{"compound": "4H-silicon carbide", "system": "Be-H pair (Be_{Si}–Hᵢ), 4H polytype, charge 0, spin 1/2, on the quasi-cubic site of Si, about C1 symmetry, nucleus: Si with 4 C at 1.86 to 1.90 Å, 1.86 Å from the atom with the most spin", "method": "HSE", "remark": "the isotropic part lacks core polarization", "²⁹Si Fermi contact term [MHz]": 19.9, "anisotropic ²⁹Si hyperfine constant b (A∥ = a + 2b) [MHz]": 0.32}